First-principles data

Formula	Case	Method	Remark	Bond dissociation enthalpy at 298 K [kJ/mol]
gas-phase reaction Fe(C6H6)(C4H6) → Fe(C6H6) + butadiene	C4H6: butadiene	CCSD(T)//PBE0-D3(BJ)	not checked against measurements; a large T1 diagnostic; the program warned about an electronic state	288.2